scalar-relativistic r2SCAN run on free pair of neutral zinc and xenon atoms, lowest electronic state found, spin-unrestricted finished: S² expectation value at an internuclear distance of 3.5 Å = 0.00, S² expectation value at an internuclear distance of 3.75 Å = 0.00